Simulation summary

When Cd4Hg2S3TeSe2 (Cm) is calculated with DFT (LDA) (remark: doubtful: it includes the strain energy of another functional's geometry), the energy of mixing from Cd4Hg2S3Te3 and Cd4Hg2S3Se3 in the Cm structure is 8.168 meV/atom.